{"compound": "Cu3KS2", "space_group": "C2/m", "method": "the study of doping limits (r2SCAN+rVV10, against HSE06's band edges)", "EF − EV at the p-type doping limit [eV]": -0.70, "n-type Fermi-level limit below EC [eV]": 0.97}
{"compound": "CoFeSi2", "space_group": "P21", "system": "neutral Vac_{Co} defect", "method": "r2SCAN", "change in net magnetic moment per vacancy [μB]": -1.07}
{"compound": "Ga4Mg2Nd", "space_group": "Immm", "method": "r2SCAN", "average energy of a set of vacancies [eV]": 1.45}
{"compound": "CeMg3Pt2", "space_group": "Pmc21", "method": "r2SCAN", "remark": "the magnetic order is undecided", "largest site-resolved magnetic moment [μB]": 0.89, "μ_0M_s [T]": 0.10, "modulus of the electron spin polarization P(EF) [%]": 35}
{"compound": "SnGeTe2", "space_group": "Pm", "method": "r2SCAN", "ρ [g cm⁻³]": 5.97, "ΔE vs. competing phases [meV atom⁻¹]": 36, "energy of cohesion [eV per atom]": 3.05}
{"compound": "MnO8Sn2Sr2", "space_group": "C2/m", "method": "r2SCAN+U", "volume [Å^3/atom]": 14.0}
{"compound": "Hf2N2Ti", "space_group": "R-3m", "system": "(01-18) facet", "method": "r2SCAN", "WF [eV]": 2.95}
{"compound": "Cu2SSe3SiZn", "space_group": "Cm", "method": "r2SCAN", "ΔEf [eV per atom]": -0.53}
{"compound": "Sc3Se", "space_group": "Cmcm", "system": "(010) facet", "method": "RPBE", "N adsorption energy (RPBE) [eV]": -3.41}
{"compound": "CaBi2Ta2O9", "space_group": "Cmc21", "method": "HSE06", "computed E_gap [eV]": 4.30}
{"compound": "BiScSe3", "space_group": "P21/m", "system": "neutral Vac_{Bi} defect, under bismuth-rich conditions", "method": "r2SCAN", "defect formation enthalpy ΔHf [eV]": 2.73}
{"compound": "CO32Sn3Ti12", "space_group": "C2", "system": "(001) facet", "method": "r2SCAN", "remark": "perhaps lowered by a distortion", "surface energy per unit area [J/m^2]": 0.89}
{"compound": "Mg3O4V", "space_group": "P2/c", "system": "(10-1) facet", "method": "r2SCAN+U", "surface energy per unit area [J/m^2]": 1.19}
{"compound": "NdIn3Al8Sb12", "space_group": "P1", "system": "no spin", "method": "HSEsol", "remark": "4f levels left out", "computed E_gap [eV]": 1.02}
{"compound": "O4Ti2V", "space_group": "Fdd2", "method": "r2SCAN+U+rVV10", "modulus of rigidity [GPa]": 87, "Young modulus [GPa]": 225}
{"compound": "Mg2S2SeZn", "space_group": "Cmc21", "system": "(110) facet", "method": "HSE06, as a correction to r2SCAN+rVV10", "IP_HSE06 [eV]": 6.96, "EA (HSE06, most stable surface) [eV]": 2.96}
{"compound": "BiNbO4", "space_group": "Pnna", "system": "(010) surface", "method": "r2SCAN+rVV10", "surface energy per unit area [J/m^2]": 0.88}
{"compound": "beta-GaN", "system": "Cl_{i} defect", "method": "a hydrogen-like model (on r2SCAN's band mass)", "remark": "a hydrogen-like estimate", "EC − ED [eV]": 0.03, "deepest defect energy level (above the VBM or below the CBM, whichever is closer) [eV]": 0.03}
{"compound": "Ta3AlC", "space_group": "Cmcm", "system": "interstitial F", "method": "revTPSS", "Eb of one added F atom [eV]": 1.00, "relaxation volume Ω_rel of an interstitial fluorine atom [Å^3]": 7.0, "net cell magnetic moment change ΔM for one added F atom [μB]": 0.00}
{"compound": "AlB15Se16", "space_group": "Cm", "method": "r2SCAN+D4", "modulus of rigidity [GPa]": 35, "Young modulus [GPa]": 84}
{"compound": "AgIn(SeO4)2", "space_group": "C2/m", "method": "r2SCANh", "magnetic moment [Bohr magnetons per atom]": 0.00}
{"compound": "Ge5Ir2", "space_group": "C2/c", "system": "He_{i} defect", "method": "r2SCAN", "Eb of one added He atom [eV]": -1.98, "relaxation volume Ω_rel of an interstitial helium atom [Å^3]": 11.1, "net cell magnetic moment change ΔM for one added He atom [μB]": 0.00}
{"compound": "anti-Th3P4-type Bi3Gd4", "system": "(310) facet", "method": "r2SCAN", "adsorption energy of the undissociated H2 molecule with the r²SCAN meta-GGA [eV]": -0.20}
{"compound": "A15 Mo3Pt", "space_group": "Pm-3n", "system": "(310) surface", "method": "r2SCAN", "WF [eV]": 4.44}